Within DFT-r2SCAN, TiNbSn (P6$_{3}$/mmc, hexagonal) is found to have a states at the Fermi level per eV per atom of its element (Ti 3d) of 1.25, a states at the Fermi level per eV per atom of its element (Nb 4d) of 1.01, a states at the Fermi level per eV per atom of its element (Sn 5s) of 0.019 and a states at the Fermi level per eV per atom of its element (Sn 5p) of 0.14.
Within DFT-r2SCAN, LaMg$_{7}$ (P$\bar{6}$m2, hexagonal) is found to have a states at the Fermi level per eV per atom of its element (La 5d) of 2.13 and a states at the Fermi level per eV per atom of its element (La 4f) of 0.12.
PuTcB$_{2}$ (Pnma, orthorhombic) was studied in DFT-r2SCAN, where its states at the Fermi level per eV per atom of its element (Pu 6d) equals 0.19, its states at the Fermi level per eV per atom of its element (Pu 5f) equals 0.90, its states at the Fermi level per eV per atom of its element (Tc 4d) equals 0.45 and its states at the Fermi level per eV per atom of its element (B 2p) equals 0.091.
Within DFT-r2SCAN, LiHf$_{2}$Al$_{9}$ (P4/mmm, tetragonal) is found to have a states at the Fermi level per eV per atom of its element (Hf 5d) of 0.73 and a states at the Fermi level per eV per atom of its element (Al 3p) of 0.23.
Within DFT-r2SCAN, Tb$_{2}$Nb$_{3}$Ge$_{4}$ (Pnma, orthorhombic) is found to have a states at the Fermi level per eV per atom of its element (Tb 5d) of 0.24, a states at the Fermi level per eV per atom of its element (Nb 4d) of 0.63, a states at the Fermi level per eV per atom of its element (Ge 4s) of 0.005 and a states at the Fermi level per eV per atom of its element (Ge 4p) of 0.094.
CrMnPd$_{4}$Ga$_{2}$ (P4/mmm, tetragonal) was studied in DFT-r2SCAN, where its states at the Fermi level per eV per atom of its element (Cr 3d) equals 0.27, its states at the Fermi level per eV per atom of its element (Mn 3d) equals 0.19, its states at the Fermi level per eV per atom of its element (Pd 4d) equals 0.24, its states at the Fermi level per eV per atom of its element (Ga 4s) equals 0.038 and its states at the Fermi level per eV per atom of its element (Ga 4p) equals 0.46.
Within DFT-r2SCAN, Y$_{3}$CoIn$_{3}$Si$_{2}$ (P$\bar{6}$2m, hexagonal) is found to have a states at the Fermi level per eV per atom of its element (Y 4d) of 0.37, a states at the Fermi level per eV per atom of its element (Co 3d) of 0.30, a states at the Fermi level per eV per atom of its element (In 5s) of 0.011, a states at the Fermi level per eV per atom of its element (In 5p) of 0.099 and a states at the Fermi level per eV per atom of its element (Si 3p) of 0.070.
Within DFT-r2SCAN, Ca$_{2}$In$_{5}$Sn (Pbam, orthorhombic) is found to have a states at the Fermi level per eV per atom of its element (Ca 3d) of 0.39, a states at the Fermi level per eV per atom of its element (In 5s) of 0.10, a states at the Fermi level per eV per atom of its element (In 5p) of 0.34, a states at the Fermi level per eV per atom of its element (Sn 5s) of 0.087 and a states at the Fermi level per eV per atom of its element (Sn 5p) of 0.38.
GdCuAs$_{2}$ (P4/nmm, tetragonal) was studied in DFT-r2SCAN, where its states at the Fermi level per eV per atom of its element (Gd 5d) equals 0.14, its states at the Fermi level per eV per atom of its element (Gd 4f) equals 0.034, its states at the Fermi level per eV per atom of its element (Cu 3d) equals 0.11, its states at the Fermi level per eV per atom of its element (As 4s) equals 0.022 and its states at the Fermi level per eV per atom of its element (As 4p) equals 0.26.
Within DFT-r2SCAN, Sc3Sb2O2 (C2/m) is found to have a states at the Fermi level per eV per atom of its element (Sc 3d) of 0.15, a states at the Fermi level per eV per atom of its element (Sb 5s) of 0.007, a states at the Fermi level per eV per atom of its element (Sb 5p) of 0.24 and a states at the Fermi level per eV per atom of its element (O 2p) of 0.010.
Within DFT-r2SCAN, Ca$_{3}$Rh$_{4}$Ga$_{2}$ (C2/m, monoclinic) is found to have a states at the Fermi level per eV per atom of its element (Ca 3d) of 0.12, a states at the Fermi level per eV per atom of its element (Rh 4d) of 0.58, a states at the Fermi level per eV per atom of its element (Ga 4s) of 0.042 and a states at the Fermi level per eV per atom of its element (Ga 4p) of 0.34.
Ag$_{2}$In$_{8}$Sn (P$\bar{1}$, triclinic) was studied in DFT-r2SCAN, where its states at the Fermi level per eV per atom of its element (Ag 4d) equals 0.053, its states at the Fermi level per eV per atom of its element (In 5s) equals 0.12, its states at the Fermi level per eV per atom of its element (In 5p) equals 0.36, its states at the Fermi level per eV per atom of its element (Sn 5s) equals 0.085 and its states at the Fermi level per eV per atom of its element (Sn 5p) equals 0.36.
Within DFT-r2SCAN, Sc$_{2}$TiP$_{3}$ (C2/m, monoclinic) is found to have a states at the Fermi level per eV per atom of its element (Sc 3d) of 0.31, a states at the Fermi level per eV per atom of its element (Ti 3d) of 1.17 and a states at the Fermi level per eV per atom of its element (P 3p) of 0.098.
Sr$_{3}$Au$_{2}$Si$_{4}$ (C2/m, monoclinic) was studied in DFT-r2SCAN, where its states at the Fermi level per eV per atom of its element (Sr 4d) equals 0.45, its states at the Fermi level per eV per atom of its element (Au 5d) equals 0.11 and its states at the Fermi level per eV per atom of its element (Si 3p) equals 0.37.
Y$_{2}$Ni$_{4}$IrGe$_{3}$ (P$\bar{4}$m2, tetragonal) was studied in DFT-r2SCAN, where its states at the Fermi level per eV per atom of its element (Y 4d) equals 0.58, its states at the Fermi level per eV per atom of its element (Ni 3d) equals 0.88, its states at the Fermi level per eV per atom of its element (Ir 5d) equals 1.41, its states at the Fermi level per eV per atom of its element (Ge 4s) equals 0.057 and its states at the Fermi level per eV per atom of its element (Ge 4p) equals 0.41.
Within DFT-r2SCAN, Mg$_{5}$Pd$_{4}$Pt (P4/mmm, tetragonal) is found to have a states at the Fermi level per eV per atom of its element (Pd 4d) of 0.14 and a states at the Fermi level per eV per atom of its element (Pt 5d) of 0.23.
Within DFT-r2SCAN, Ba5Ga5Pb (P-6m2) is found to have a states at the Fermi level per eV per atom of its element (Ba 5d) of 0.29, a states at the Fermi level per eV per atom of its element (Ga 4s) of 0.020, a states at the Fermi level per eV per atom of its element (Ga 4p) of 0.35, a states at the Fermi level per eV per atom of its element (Pb 6s) of 0.003 and a states at the Fermi level per eV per atom of its element (Pb 6p) of 0.32.
SrZnIn$_{6}$ (P4/mmm, tetragonal) was studied in DFT-r2SCAN, where its states at the Fermi level per eV per atom of its element (Sr 4d) equals 0.23, its states at the Fermi level per eV per atom of its element (Zn 3d) equals 0.005, its states at the Fermi level per eV per atom of its element (In 5s) equals 0.058 and its states at the Fermi level per eV per atom of its element (In 5p) equals 0.25.
SnVSe2 (P-6m2) was studied in DFT-r2SCAN, where its states at the Fermi level per eV per atom of its element (Sn 5s) equals 0.074, its states at the Fermi level per eV per atom of its element (Sn 5p) equals 0.30, its states at the Fermi level per eV per atom of its element (V 3d) equals 0.78 and its states at the Fermi level per eV per atom of its element (Se 4p) equals 0.090.
FeTaSe$_{4}$ (P2/m, monoclinic) was studied in r²SCAN+rVV10, where its states at the Fermi level per eV per atom of its element (Fe 3d) equals 0.16, its states at the Fermi level per eV per atom of its element (Ta 5d) equals 0.46 and its states at the Fermi level per eV per atom of its element (Se 4p) equals 0.17.
Fe4CoSiB2 (I4/mcm) was studied in DFT-r2SCAN, where its states at the Fermi level per eV per atom of its element (Fe 3d) equals 0.95, its states at the Fermi level per eV per atom of its element (Co 3d) equals 1.20, its states at the Fermi level per eV per atom of its element (Si 3p) equals 0.16 and its states at the Fermi level per eV per atom of its element (B 2p) equals 0.21.
Within DFT-r2SCAN, Ti2Ta4In3C3 (C2/c) is found to have a states at the Fermi level per eV per atom of its element (Ti 3d) of 0.58, a states at the Fermi level per eV per atom of its element (Ta 5d) of 0.44, a states at the Fermi level per eV per atom of its element (In 5s) of 0.007, a states at the Fermi level per eV per atom of its element (In 5p) of 0.13 and a states at the Fermi level per eV per atom of its element (C 2p) of 0.051.
Within DFT-r2SCAN, Zr$_{2}$PdCu$_{2}$ (P4/mbm, tetragonal) is found to have a states at the Fermi level per eV per atom of its element (Zr 4d) of 1.30, a states at the Fermi level per eV per atom of its element (Pd 4d) of 0.20 and a states at the Fermi level per eV per atom of its element (Cu 3d) of 0.15.
CuInCr$_{4}$S$_{8}$ (R3m, rhombohedral) was studied in DFT-r2SCAN, where its states at the Fermi level per eV per atom of its element (Cu 3d) equals 0.40, its states at the Fermi level per eV per atom of its element (In 5s) equals 0.011, its states at the Fermi level per eV per atom of its element (In 5p) equals 0.034, its states at the Fermi level per eV per atom of its element (Cr 3d) equals 0.44 and its states at the Fermi level per eV per atom of its element (S 3p) equals 0.24.